Q: What does PET-OMAD-S (machine-learned potential) give for tetragonal AlIn₄P₅ [I4̄, No. 82]?
A: The V/N is 24.3 Å^3/atom.

Q: What does PBEsol give for the (0001) surface of CO2 [P3221] (6.1 Å film)?
A: The avg. NN distance rNN is 1.319 Å, the z_max − z_min of the slab's atomic positions is 6.080 Å and the smallest interatomic separation is 1.189 Å.

Q: What does LAK give for the (010) marcasite-type RuSb₂ surface [Pnnm, No. 58] (13.3 Å film)?
A: The conduction band minimum below the vacuum level is 4.67 eV.

Task: estimate the PBEsol result for Zr substituting for Hf (site 1 of 2) in Hf2Ti2NbN5 [R3m] (16.7% Zr).
Answer: density of states within about 0.4 eV of the Fermi energy 0.370 states/eV per atom